Sr5Ti4O11(O2)2 (C2/m) | r2SCAN+U | crystal density 4.87 g/cm3 | decomposition energy (negative if stable) 42 meV per atom
hexagonal AgTa4S8 (P63mc) | DFT-r2SCAN | crystal density 6.49 g/cm3 | decomposition energy (negative if stable) 6 meV per atom | cohesive energy of the solid 5.60 eV per atom | DOS at EF 0.22 per eV per atom